First-principles data

isolated slab with 6 metal-atom layers built from bulk P21/c HfO2 in the (-111) orientation, bare, defects per 44 Å²: 2 Gd on Hf and 1 V_O, dopant position: cation layer 2 (surface = 1) by r2SCAN on r2SCAN+rVV10 geometries (remark: not checked against measurements; includes a move of the O vacancy to the surface) → solution energy E_sol referenced to C-type Gd2O3 and monoclinic HfO2 0.347 eV per Gd, ΔE_vac(doped) − ΔE_vac(undoped) with ΔE_vac taken as dopant-side face minus far face -0.33 eV